Calculated properties

With r2SCAN+rVV10, we obtain for MgCp2 adsorbed on bare α-Al2O3(0001) (coverage 0.73 per nm², intact) (remark: partly dissociated, with a bond stretched by over 18%) a substrate deformation energy E_def,sub of 2.15 eV, an adsorbate distortion energy of 4.03 eV, an adsorbate-surface interaction energy E_int at the adsorbed geometry of -9.76 eV and a nonlocal correlation contribution to the adsorption energy (dispersion) of -0.68 eV. With r2SCAN+rVV10, we obtain for ZrCl4 on Si(111) whose top Si atoms each carry one CH3 (coverage 0.87 per nm², intact) a substrate deformation energy E_def,sub of 0.00 eV, an adsorbate distortion energy of 0.01 eV, an adsorbate-surface interaction energy E_int at the adsorbed geometry of -0.40 eV, a nonlocal correlation contribution to the adsorption energy (dispersion) of -0.27 eV, a change in vibrational zero-point energy (ZPE) due to adsorption of 0.01 eV and a maximum harmonic frequency of the adsorbate of 422 cm^-1. Calculations on PhSH adsorbed on β-Si3N4(0001) with 6.0 F and 6.0 NH per nm² (coverage 0.67 per nm², intact) with r2SCAN+rVV10 yield a substrate deformation energy E_def,sub of 0.01 eV, an adsorbate distortion energy of 0.00 eV, an adsorbate-surface interaction energy E_int at the adsorbed geometry of -0.56 eV and a nonlocal correlation contribution to the adsorption energy (dispersion) of -0.33 eV. With r2SCAN+rVV10, we obtain for SiH3(NiPr2) adsorbed on Ge(100)-(2×1), with one H on each dimer atom (coverage 0.78 per nm², intact) a substrate deformation energy E_def,sub of 0.01 eV, an adsorbate distortion energy of 0.01 eV, an adsorbate-surface interaction energy E_int at the adsorbed geometry of -0.49 eV and a nonlocal correlation contribution to the adsorption energy (dispersion) of -0.40 eV. With r2SCAN+rVV10, we obtain for XeF2 adsorbed on hydroxylated monoclinic HfO2(-111), with 2.3 terminal OH, 2.3 bridging OH and 2.3 H2O per nm² (coverage 0.76 per nm², intact) (remark: at best metastable, as a reacted form is lower in r2SCAN+rVV10) a substrate deformation energy E_def,sub of 0.05 eV, an adsorbate distortion energy of 0.01 eV, an adsorbate-surface interaction energy E_int at the adsorbed geometry of -0.65 eV, a nonlocal correlation contribution to the adsorption energy (dispersion) of -0.25 eV, a change in vibrational zero-point energy (ZPE) due to adsorption of 0.01 eV and a maximum harmonic frequency of the adsorbate of 517 cm^-1. With r2SCAN+rVV10, we obtain for BF3 adsorbed on bare Mo(110) (coverage 0.89 per nm², intact) a substrate deformation energy E_def,sub of 0.08 eV, an adsorbate distortion energy of 1.69 eV, an adsorbate-surface interaction energy E_int at the adsorbed geometry of -2.66 eV, a nonlocal correlation contribution to the adsorption energy (dispersion) of -0.27 eV, a change in vibrational zero-point energy (ZPE) due to adsorption of -0.02 eV and a maximum harmonic frequency of the adsorbate of 1050 cm^-1. With r2SCAN+rVV10, we obtain for HfF4 adsorbed on bare α-MoO3(010) (coverage 0.77 per nm², intact) a substrate deformation energy E_def,sub of 0.08 eV, an adsorbate distortion energy of 0.16 eV, an adsorbate-surface interaction energy E_int at the adsorbed geometry of -1.16 eV, a nonlocal correlation contribution to the adsorption energy (dispersion) of -0.32 eV, a change in vibrational zero-point energy (ZPE) due to adsorption of 0.02 eV and a maximum harmonic frequency of the adsorbate of 669 cm^-1. Calculations on SiCl2 adsorbed at the hydroxylated (001) surface of anatase TiO2, with a terminal OH density of 4.7 nm⁻² (coverage 0.78 per nm², intact) with r2SCAN+rVV10 (remark: the gap nearly closes, so it's sensitive to the cell and method; the real surface's reconstruction is left out; a bond of the surface opens) yield a substrate deformation energy E_def,sub of 4.80 eV, an adsorbate distortion energy of 0.08 eV, an adsorbate-surface interaction energy E_int at the adsorbed geometry of -8.24 eV, a nonlocal correlation contribution to the adsorption energy (dispersion) of -0.29 eV, a change in vibrational zero-point energy (ZPE) due to adsorption of 0.10 eV and a maximum harmonic frequency of the adsorbate of 910 cm^-1. Calculations on acetic acid (CH3COOH) on pristine Cu2O(111) (coverage 0.81 per nm², intact) with r2SCAN+rVV10 yield a substrate deformation energy E_def,sub of 0.46 eV, an adsorbate distortion energy of 0.38 eV, an adsorbate-surface interaction energy E_int at the adsorbed geometry of -2.44 eV and a nonlocal correlation contribution to the adsorption energy (dispersion) of -0.22 eV. With r2SCAN+rVV10, we obtain for BuSH adsorbed on bare W(110) (coverage 0.88 per nm², intact) (remark: at best metastable, as a reacted form is lower in r2SCAN+rVV10) a substrate deformation energy E_def,sub of 0.10 eV, an adsorbate distortion energy of 0.06 eV, an adsorbate-surface interaction energy E_int at the adsorbed geometry of -2.32 eV and a nonlocal correlation contribution to the adsorption energy (dispersion) of -0.54 eV. With r2SCAN+rVV10, we obtain for Sn(NMe2)4 adsorbed on Si0.5Ge0.5(100), with OH on each dimer's Si and H on its Ge, on alternate sides of the row (coverage 0.82 per nm², intact) (remark: one random arrangement of the alloy; at best metastable, as a reacted form is lower in r2SCAN+rVV10) a substrate deformation energy E_def,sub of 0.23 eV, an adsorbate distortion energy of 0.29 eV, an adsorbate-surface interaction energy E_int at the adsorbed geometry of -1.70 eV and a nonlocal correlation contribution to the adsorption energy (dispersion) of -0.62 eV. Calculations on the Si2Cl6 adsorption complex on an isolated two-dimensional MoS2 single layer (coverage 0.72 per nm², intact) with r2SCAN+rVV10 yield a substrate deformation energy E_def,sub of 0.00 eV, an adsorbate distortion energy of 0.07 eV, an adsorbate-surface interaction energy E_int at the adsorbed geometry of -0.54 eV and a nonlocal correlation contribution to the adsorption energy (dispersion) of -0.44 eV.